Computed values

r2SCAN+SOC run on Ag9Al2Sn (space group P4/mmm) finished: D(E) averaged from about 0.4 eV below to about 0.4 eV above EF = 0.282 states/eV per atom
r2SCAN+D3(BJ) run on Ti2ZnGe3 (space group Amm2) finished: theoretical bandgap energy = 0.00 eV
DFT (PBEsol) run on Sc3Co2Zn3 (space group P-62m, no. 189), neutral Zn on the Sc site, 24-atom cell finished: D(E) averaged from about 0.4 eV below to about 0.4 eV above EF = 0.767 states/eV per atom
vdW-DF2 run on CaNiAl (010) (space group Pbcm, no. 57), 15.0 Å film (remark: doubtful: it includes the strain energy of another functional's geometry) finished: surface energy σ = 1.03 J/m^2
DFT (PBEsol) run on Ca2MgTl4Al2 (space group C2/m, no. 12) finished: mean atomic volume = 24.7 A^3/atom
HISS run on Cu3Au-type TaIr3, Mn substituting for Ta, 1 in 8 finished: D(E) averaged from about 0.4 eV below to about 0.4 eV above EF = 0.245 states/eV per atom, spin polarisation in the vicinity of the Fermi level = 12.88 %, net spin magnetisation per cell = 4.607 μ_B, largest on-site spin moment = 4.405 μ_B
DFT-LDA run on SrPd2Ge2 (space group I4/mmm, no. 139) finished: D(E) averaged from about 0.2 eV below to about 0.2 eV above EF = 0.559 states/eV per atom
HSE06 hybrid DFT run on CuIrS2, (11-20) slab, about 14 Å thick (on the ordered crystal's own axes) finished: electron affinity = 4.61 eV
HSE06 hybrid DFT run on La2NiTiO6 (space group P21/c, no. 14) (remark: doubtful: two programs disagree under PBEsol) finished: theoretical bandgap energy = 4.25 eV
DFT (PBEsol) run on V2Fe3Si (space group P63/mmc, no. 194) finished: incompressibility = 231 GPa
DFT (PBEsol) run on Mn5Si (110) (space group P4/mmm, no. 123), 5.8 Å film (remark: doubtful) finished: surface energy σ = 2.77 J/m^2
DFT-LDA run on YZn4Ga2 (space group Cmmm), (110) surface, 3.9 Å film finished: D(E) averaged from about 0.2 eV below to about 0.2 eV above EF = 0.577 states/eV per atom
DFT (PBEsol) run on IrPdCuGa (space group F-43m), neutral Pd vacancy, 32-atom cell, from the pure elements finished: E_f = 1.38 eV
MACE-MPA-0 (machine-learned potential) run on SrCa3Ag3Pd (space group Pmm2) finished: mean atomic volume = 26.0 A^3/atom
DFT (PBEsol) run on Ca2ScPt7P3 (space group I-4m2, no. 119) finished: D(E) averaged from about 0.4 eV below to about 0.4 eV above EF = 0.320 states/eV per atom
DFT (PBEsol) run on Ti2Ni3Si4 (110) (space group Cmce, no. 64), 9.4 Å film finished: D(E) averaged from about 0.2 eV below to about 0.2 eV above EF = 0.463 states/eV per atom
DFT (PBEsol) run on Pd2Te3 (11-20) (space group R-3m, no. 166), 8.1 Å film finished: electron work function = 4.69 eV
HSE06 hybrid DFT run on ordered Hf0.6Zr0.4N (space group Cm, no. 8), neutral Hf-site vacancy (site 2 of 3), 30-atom cell finished: D(E) averaged from about 0.4 eV below to about 0.4 eV above EF = 0.243 states/eV per atom
DFT (PBEsol) run on V2W (space group I4/mmm), Cr substituting for V, 1 in 18 finished: D(E) averaged from about 0.4 eV below to about 0.4 eV above EF = 1.119 states/eV per atom
r2SCAN+SOC run on Ti4Nb3Pt2 (10-10) (space group P-3m1, no. 164), 7.7 Å film finished: theoretical bandgap energy = 0.00 eV
HSE06 hybrid DFT run on Ba2SrTaO6 (010) (space group C2/m, no. 12), 9.1 Å film (remark: doubtful: it includes the strain energy of another functional's geometry) finished: surface energy σ = 0.93 J/m^2
MACE-MPA-0 (machine-learned potential) run on KAgReBr6 (space group P312, no. 149) finished: ΔHf = -0.80 eV atom⁻¹
vdW-DF3-opt1 run on Nb14WFe (space group P4/mmm, no. 123), neutral Nb-site vacancy (site 2 of 5), 32-atom cell, from the pure elements (remark: doubtful: it includes the strain energy of another functional's geometry) finished: E_f = 2.43 eV
PET-OMat-S (machine-learned potential) run on Mg2Pd10Al3Ga (space group Amm2) finished: incompressibility = 130 GPa